First-principles data

A 2D form of Pb2Mg3SiCl18 was studied in DFT (PBEsol), where its ionization energy equals 7.89 eV.
Within DFT (PBEsol), a 2D form of AsSbSeTe2 (+3% biaxial strain in its plane) is found to have an ionization energy of 5.15 eV.
Within HSE06@PBE, a 2D form of Cd2AsI (remark: doubtful) is found to have an ionization energy of 4.62 eV.
A 2D form of gallium monosulfide was studied in DFT (PBEsol), where its ionization energy equals 5.99 eV.
Within DFT (PBEsol), a 2D form of SnPbBr4 is found to have an ionization energy of 6.57 eV.
Within HSE03, a 2D form of ZnMnPCl (remark: not the ground state; doubtful) is found to have an ionization energy of 4.88 eV.
Within HSEsol, a 2D form of HgCaCl4 is found to have an ionization energy of 8.58 eV.
A sheet of WMoS4 was studied in DFT (PBEsol), where its ionization energy equals 5.88 eV.
Within DFT (PBEsol), a sheet of BiCl3 is found to have an ionization energy of 7.70 eV.
A 2D form of GeSSe (+1% biaxial strain in its plane) was studied in PBE+D3(BJ)-ATM+SOC (remark: doubtful), where its ionization energy equals 5.98 eV.
A 2D form of TiSSe (on the lattice of SnSSe) was studied in DFT (PBEsol) (remark: doubtful), where its ionization energy equals 5.69 eV.
Within HSE06 hybrid DFT, a 2D form of W2S3Se (+0.75% biaxial strain in its plane) (remark: doubtful) is found to have an ionization energy of 5.74 eV.
Within DFT (PBEsol), a 2D form of ScGe2SbS5 (+2% biaxial strain in its plane) (remark: doubtful) is found to have an ionization energy of 6.65 eV.
Within r²SCAN+D3(BJ), a sheet of SnSiSSe3 (+2.4% biaxial strain in its plane) (remark: doubtful) is found to have an ionization energy of 6.07 eV.
A 2D form of Hf2S3Se was studied in DFT (PBEsol), where its ionization energy equals 5.94 eV.
A sheet of W2TeSe3 was studied in r2SCAN meta-GGA (remark: doubtful), where its ionization energy equals 5.40 eV.
Within r2SCAN meta-GGA, a sheet of MoSSe (remark: doubtful) is found to have an ionization energy of 6.17 eV.
A 2D form of InSbTe3 (+0.75% biaxial strain in its plane) was studied in PBEsol+D3+SOC (remark: doubtful), where its ionization energy equals 4.81 eV.
Within WC, a 2D form of stannous selenide (+1.5% biaxial strain in its plane) is found to have an ionization energy of 4.50 eV.
A sheet of W2MoSe6 was studied in DFT-LDA, where its ionization energy equals 5.44 eV.
Within DFT (PBEsol), a 2D form of ZrHfS2Se2 is found to have an ionization energy of 5.81 eV.
A 2D form of Pt4S4Te3Se was studied in HSE06 hybrid DFT (remark: doubtful), where its ionization energy equals 5.39 eV.
Within HSE06 hybrid DFT, a 2D form of SnGeSe2 (remark: doubtful) is found to have an ionization energy of 5.05 eV.
Within r2SCAN meta-GGA, a sheet of Bi2Se2Te is found to have an ionization energy of 6.09 eV.